Simulation summary

Calculations on I<sub>6</sub>K<sub>2</sub>RbY [R3] with DFT (PBEsol) yield a lowest zone-center optical phonon frequency (negative if imaginary) of 25.29 cm^-1, a ⟨ε<sub>∞</sub>⟩ of 3.186, a polarization-averaged long-wavelength refractive index of 1.785 and a birefringence n<sub>∥</sub> − n<sub>⊥</sub> relative to the optic axis of 0.009.